compound & symmetry & theory & result \\
\hline
Ru6CrTi5 & No. 71 & r2SCAN meta-GGA & mean Bader charge (Ti) 1.45 e; mean Bader charge (Cr) 0.76 e; mean Bader charge (Ru) -1.34 e \\
Ga3Mo2Zr4C3 & No. 15 & r2SCAN meta-GGA & mean Bader charge (Zr) 1.65 e; mean Bader charge (Mo) 0.75 e; mean Bader charge (Ga) -0.83 e; mean Bader charge (C) -1.88 e \\
CsI2 & No. 139 & r²SCAN+rVV10 & mean Bader charge (Cs) 0.82 e; mean Bader charge (I) -0.41 e \\
SrRhCu & Imma & r2SCAN meta-GGA & mean Bader charge (Sr) 1.25 e; mean Bader charge (Rh) -0.94 e; mean Bader charge (Cu) -0.31 e \\
YNaO2 & No. 15 & r2SCAN meta-GGA & mean Bader charge (Na) 0.86 e; mean Bader charge (Y) 2.16 e; mean Bader charge (O) -1.51 e \\
Ga4Ir5Sc & No. 123 & r2SCAN meta-GGA & mean Bader charge (Sc) 1.63 e; mean Bader charge (Ir) -1.03 e; mean Bader charge (Ga) 0.88 e \\
InBiTl2I6 & No. 146 & r²SCAN+rVV10 & mean Bader charge (Tl) 0.63 e; mean Bader charge (Bi) 1.16 e; mean Bader charge (In) 0.68 e; mean Bader charge (I) -0.52 e \\
CuCo2V & No. 225 & r2SCAN meta-GGA & mean Bader charge (V) 1.03 e; mean Bader charge (Co) -0.38 e; mean Bader charge (Cu) -0.28 e \\
Sr6PN & C2/m & r²SCAN+rVV10 & mean Bader charge (P) -2.18 e; mean Bader charge (N) -2.08 e \\
Fr2LaInCl6 & Fm-3m & r²SCAN+rVV10 & mean Bader charge (Fr) 0.91 e; mean Bader charge (La) 2.08 e; mean Bader charge (In) 0.81 e; mean Bader charge (Cl) -0.78 e \\
Tl3Ba7O2 & No. 65 & r2SCAN meta-GGA & mean Bader charge (Ba) 1.13 e; mean Bader charge (Tl) -1.64 e; mean Bader charge (O) -1.49 e \\
Ca2O2F2 & No. 12 & r2SCAN meta-GGA & mean Bader charge (Ca) 1.64 e; mean Bader charge (O) -0.79 e; mean Bader charge (F) -0.85 e \\
Al3PdTi12 & No. 123 & r2SCAN meta-GGA & mean Bader charge (Ti) 0.53 e; mean Bader charge (Pd) -2.25 e; mean Bader charge (Al) -1.37 e \\
GaNi6Y12 & No. 204 & r2SCAN meta-GGA & mean Bader charge (Y) 1.24 e; mean Bader charge (Ni) -1.84 e; mean Bader charge (Ga) -2.44 e \\
Al20Cr2Gd & No. 227 & r2SCAN meta-GGA & mean Bader charge (Gd) 1.24 e; mean Bader charge (Cr) -1.58 e; mean Bader charge (Al) 0.10 e \\
CeNa6O5 & No. 107 & r2SCAN meta-GGA & mean Bader charge (Na) 0.84 e; mean Bader charge (Ce) 2.22 e; mean Bader charge (O) -1.46 e \\
AuLaBaSe2S & No. 63 & r²SCAN+rVV10 & mean Bader charge (Ba) 1.47 e; mean Bader charge (La) 1.84 e; mean Bader charge (Au) -0.16 e; mean Bader charge (Se) -1.05 e; mean Bader charge (S) -1.04 e \\
Zn4Ba3Si2 & No. 12 & r2SCAN meta-GGA & mean Bader charge (Ba) 1.22 e; mean Bader charge (Zn) -0.38 e; mean Bader charge (Si) -1.08 e \\
Al2Ca5Si3O14 & No. 15 & r2SCAN meta-GGA & mean Bader charge (Ca) 1.60 e; mean Bader charge (Al) 2.61 e; mean Bader charge (Si) 3.32 e; mean Bader charge (O) -1.66 e \\
Pu3NpK4S8 & No. 166 & r²SCAN+rVV10 & mean Bader charge (K) 0.80 e; mean Bader charge (Np) 1.89 e; mean Bader charge (Pu) 1.81 e; mean Bader charge (S) -1.32 e \\
In7CuBa2 & No. 115 & r2SCAN meta-GGA & mean Bader charge (Ba) 1.25 e; mean Bader charge (Cu) -0.37 e; mean Bader charge (In) -0.30 e \\
SnMgAg2Se4 & No. 82 & r²SCAN+rVV10 & mean Bader charge (Ag) 0.33 e; mean Bader charge (Mg) 1.64 e; mean Bader charge (Sn) 1.30 e; mean Bader charge (Se) -0.90 e \\
Sc3LaSe6 & No. 11 & r2SCAN meta-GGA & mean Bader charge (La) 1.83 e; mean Bader charge (Sc) 1.82 e; mean Bader charge (Se) -1.21 e \\
Ta2ScBa3O9 & No. 164 & r2SCAN meta-GGA & mean Bader charge (Ba) 1.57 e; mean Bader charge (Sc) 2.04 e; mean Bader charge (Ta) 2.81 e; mean Bader charge (O) -1.37 e \\